{"compound": "CaCuFTe", "space_group": "P4/nmm, No. 129", "method": "DFT (LDA)", "average electron effective mass [m_0]": 0.21}